First-principles data

Task: estimate the DFT-r2SCAN result for the recoil ejection of SiF2 from the surface of silicon (100) (clean p(2×2) asymmetric-dimer starting surface, HF uptake 5.1 nm⁻²) (1.18 nm² cell, 0 K, initial velocity along the outward normal given to the whole SiF2 unit, which is anchored by 2 Si-Si bonds and whose Si sits 1.37 Å below the top atom).
Answer: mean length of its Si-Si bonds to the surface (before the kick) 2.33 Å, mean Si-F bond length within the group (before the kick) 1.60 Å and Σq_Bader of the group before the kick -0.28 e

Q: What does one-shot HSE06 on r2SCAN+rVV10 orbitals and geometries give for a free-standing (100) film of 6 cation layers cut from monoclinic (P21/c) ZrO2 (with 1 × (O added as a peroxide) on each face per 28 Å² cell) (remark: not checked against measurements; the k-mesh can miss a band edge)?
A: The ionisation potential averaged over the two faces is 8.10 eV, the EA (average of both surfaces) is 3.23 eV and the theoretical Eg (counting any surface states) is 4.87 eV.

Q: What does B2GP-PLYP-D3(BJ)//ωB97X-D3(BJ) give for dissociative electron ionisation of an isolated MoH(CO) molecule into MoH⁺, neutral CO and 2 outgoing electrons (remark: not checked against measurements)?
A: The thermodynamic energy threshold E_thr at 0 K is 8.49 eV.

Task: estimate the rev-vdW-DF2//r2SCAN+rVV10 result for the reaction Cl* + H* → HCl(g) (recombinative desorption) at the two atoms of one dimer (Ge-Cl and Ge-H) on otherwise clean pseudomorphic Si0.5Ge0.5(001)-2×1 on Si (−2.0% in-plane strain) (lateral cell area of 2.36 nm²) (remark: r2SCAN+rVV10 missed its lab check on barriers; one random arrangement of the alloy; the reference surface relaxed to a lower form).
Answer: forward activation energy 1.49 eV, reverse reaction barrier relative to the adsorbed product state 0.12 eV and ΔE‡_overall, largest rise from any state to a subsequent one, desorption step included 1.52 eV

Task: estimate the HSE06 on r2SCAN geometries result for a hydroxyl's O at interstitial H (charge -1; with two electrons trapped on metals) in amorphous In-Ga-Zn-O (In:Ga:Zn = 2:3:1) (remark: such values missed their lab check; a learned potential made the glass; some sites may ionize in a larger cell; some sites include a lasting rearrangement of the glass; most sites are probably less stable than at charge +1).
Answer: ¹⁷O NMR quadrupolar coupling magnitude abs(C_Q), averaged over 8 sites 5.45 MHz, min abs(C_Q) of ¹⁷O over 8 sites 4.79 MHz, ¹⁷O C_Q magnitude (max of 8 sites) 7.03 MHz and ¹⁷O C_Q magnitude std. dev. (1σ, 8 sites) 0.78 MHz

Q: What does DFT-r2SCAN give for an O atom (bonded to 2 In and 1 Zn; 2.81 Å from the defect) at interstitial H (charge +1; as a hydroxyl; nearest metals Ga at 2.3 Å, Ga at 2.7 Å, Zn at 2.7 Å, In at 2.8 Å and Zn at 3.0 Å) in InGaZnO4 (amorphous, quench rate = 270 K/ps) (remark: not checked against measurements; a learned potential made the glass; without the cell's charged background, about 0.2 eV higher per unit of positive charge; with the core hole its sign may differ)?
A: The initial-state ΔBE(O 1s) vs. the O mean in the defect-free film is -0.16 eV and the ΔEB(O 1s, initial state) with respect to the same site in the defect-free cell is 0.17 eV.

Q: What does DFT-r2SCAN give for C on S's site next to Cl on S's site in 2H-MoS2 (P63/mmc) (2H polytype, at the measured lattice, charge -1, C3v symmetry, local vibrational mode: the highest of 2, 2-fold degenerate)?
A: The ¹²C→¹³C isotope shift of the harmonic frequency for the defect's C atom is -23.8 cm-1.

Task: estimate the HSE06 on r2SCAN geometries result for a Zn atom (bonded to 4 O; to 5 O without the defect; 2.41 Å from the defect) at an O vacancy holding one H (charge +1; as H on metal; the missing O was bonded to 1 In, 1 Ga and 2 Zn; nearest metals Zn at 1.9 Å, Ga at 1.9 Å, In at 2.2 Å, Zn at 2.4 Å and In at 3.4 Å) in amorphous In-Ga-Zn-O (In:Ga:Zn = 1:1:2) (remark: such values missed their lab check; a learned potential made the glass).
Answer: C_Q(⁶⁷Zn) 31.4 MHz

Q: What does PBE0-D3(BJ)/SMD//B3LYP-D4 give for the reaction CH3C(O)OOH + SiH(SiH3)2(SiH2OH) → CH3COOH + SiH(SiH3)2(OSiH2OH) in aqueous solution (in pure water, 1 M undissociated molecules, continuum solvation only) (remark: checked against only a few measurements)?
A: The reaction free energy at 25 °C is -485.3 kJ mol⁻¹.

Task: estimate the ωB97M-V/SMD//B3LYP-D4 with no outer waters result for [MnF3(OH)]2- (solvent: water) (tetrahedral, sextet).
Answer: Wiberg index W_Mn–F 0.24 and WBO(Mn–OH) 0.30

Task: estimate the DFT-PBEsol result for Mg at the C position in 4H-silicon carbide (Mg_C(k) center in the 4H lattice, relaxed off-site configuration, q = +2, spin state 2S = 2) (remark: its small supercell probably lowers the symmetry; from a small supercell, whose images affect the defect strongly).
Answer: on-site IFC of Mg (softest axis) 5.8 eV/Å², on-site force constant of Mg along the intermediate principal axis 6.0 eV/Å² and on-site force constant of Mg along the stiffest direction 17.7 eV/Å²

Task: estimate the r2SCAN+rVV10 result for the reaction Si-O + H2 → Si-H + H-O of one molecule with one Si-O bond in amorphous Si36F8O68 representing fluorosilicate glass (SiOF) with 7 at.% F (product of attack on a representative 1.62 Å Si–O bond, attacked Si initially coordinated by 4 O, leaving O by 2 Si at 142° to that bond) (remark: the glass is a bond-switching model).
Answer: separation between the Si under attack and the departing O 3.23 Å, Si···H separation of the attacked centre and the guest molecule's attacking atom 1.45 Å, distance between the attacking H of the molecule and the transferred H 3.17 Å and separation between the departing oxygen and the hydrogen being transferred 0.97 Å

Q: What does DFT (LDA) give for Ruddlesden-Popper Ca2ZrO4 ((001) film at -2% biaxial strain, space group Pbca, the ideal Ruddlesden-Popper cell's axes a ≤ b) (remark: the same calculation in PBEsol on the r2SCAN+rVV10 structure missed its lab check)?
A: The aa component of the electronic dielectric tensor is 4.24, the high-frequency dielectric constant along b is 4.24 and the ε∞ along c is 4.14.

Task: estimate the r2SCAN with semicore states result for an O atom (bonded to 2 In and 2 Zn at 1.98 to 2.34 Å) in amorphous In-Zn-O with In:Zn = 2:1 (defect-free, melt-quenched sample 2) (remark: such values missed their lab check; a learned potential made the glass).
Answer: NQCC C_Q for ¹⁷O -2.53 MHz

Task: estimate the DFT-r2SCAN result for S substituting for Ni at the Σ7 (321)[-111] symmetric tilt grain boundary in CsCl-type NiAl (substituting for Ni 0.1 Å from the boundary plane, one solute atom per 0.92 nm²) (remark: not checked against measurements).
Answer: segregation energy relative to a substitutional site in bulk NiAl (negative = favorable segregation) -1.26 eV

Task: estimate the DFT-r2SCAN result for an O atom (bonded to 2 In and 1 Zn at 1.94 to 2.11 Å) in amorphous In-Ga-Zn-O (In:Ga:Zn = 2:1:1) (defect-free, melt-quenched sample 4) (remark: such values missed their lab check; a learned potential made the glass).
Answer: NQCC C_Q for ¹⁷O -5.38 MHz and electric field gradient asymmetry parameter 0.88